Simulation summary

With r2SCAN on HSE06 geometries, we obtain for the point defect Y_Ti in rutile (TiO2) (charge 0, spin 1/2, about C1 symmetry, nucleus: Ti with 6 O at 1.83 to 2.11 Å, 2.11 Å from the atom with the most spin) (remark: the sign means little, as η is near 1) a nuclear quadrupole coupling constant CQ of ⁴⁷Ti of -17.9 MHz. With HSE, we obtain for Ti_Si–As_Si in 4H-SiC (4H polytype, charge 0, spin 1/2, on the hexagonal site of Si and the quasi-cubic site of Si, about Cs symmetry, nucleus: Ti with 4 C at 2.01 to 2.13 Å, part of the defect and with the most spin) (remark: not checked against measurements) a nuclear quadrupole coupling constant CQ of ⁴⁷Ti of -31.2 MHz and an asymmetry of the EFG tensor of 0.19. With HSE, we obtain for La on Zr's site next to Ti on Hf's site in HfZrO4 (space group Pc) (polar orthorhombic phase, Hf and Zr in alternate (001) planes, charge -2, spin 1/2, about C1 symmetry, nucleus: Ti with 7 O at 1.92 to 2.48 Å, part of the defect and with the most spin) (remark: not checked against measurements) a nuclear quadrupole coupling constant CQ of ⁴⁷Ti of -44.3 MHz and an asymmetry of the EFG tensor of 0.26. Calculations on Ti_Si–B_Si in β-Si3N4 (charge 0, spin 1/2, about Cs symmetry, nucleus: Ti with 4 N at 1.86 to 1.96 Å, part of the defect, 1.96 Å from the atom with the most spin) with HSE (remark: not checked against measurements) yield a nuclear quadrupole coupling constant CQ of ⁴⁷Ti of 20.7 MHz and an asymmetry of the EFG tensor of 0.32. Calculations on Ti_Al–Li_Al in w-AlN (charge +1, spin 1, about C1 symmetry, nucleus: Ti with 4 N at 1.84 to 1.94 Å, part of the defect, 5.0 Å from the atom with the most spin) with PBEsol on HSE06 geometries (remark: not checked against measurements; the ground state is unsure; the sign means little, as η is near 1) yield a nuclear quadrupole coupling constant CQ of ⁴⁷Ti of 20.6 MHz. With HSE, we obtain for Ti on Hf's site next to interstitial O in monoclinic HfO2 (space group P21/c) (charge -1, spin 1/2, about C1 symmetry, nucleus: Ti with 7 O at 1.86 to 2.52 Å, part of the defect, 3.61 Å from the atom with the most spin) (remark: not checked against measurements; this charge is never the stable one; the sign means little, as η is near 1) a nuclear quadrupole coupling constant CQ of ⁴⁷Ti of -26.9 MHz and an asymmetry of the EFG tensor of 0.96. Calculations on Ti_Mg–Al_Mg in MgO (space group Fm-3m, cubic) (charge 0, spin 3/2, about C2v symmetry, nucleus: Ti with 6 O at 2.23 to 2.24 Å, part of the defect and with the most spin) with DD-PBE0 on HSE06 geometries (remark: not checked against measurements; the sign means little, as η is near 1) yield a nuclear quadrupole coupling constant CQ of ⁴⁷Ti of -7.86 MHz. Calculations on La on Zr's site next to Ti on Zr's site in monoclinic ZrO2 (space group P21/c) (charge 0, spin 1/2, about C1 symmetry, nucleus: Ti with 6 O at 1.85 to 2.14 Å, part of the defect, 2.89 Å from the atom with the most spin) with PBEsol on HSE06 geometries (remark: not checked against measurements; a lower, rearranged state exists) yield a nuclear quadrupole coupling constant CQ of ⁴⁷Ti of -16.5 MHz.